{"formula": "NiPdCoRuSi₈", "sg": "Cm", "xc": "DFT-PBEsol", "V/N [Å3/atom]": 14.0}
{"formula": "HgCdTe₂", "sg": "Cm", "xc": "Stillinger-Weber (force field)", "V/N [Å3/atom]": 33.8}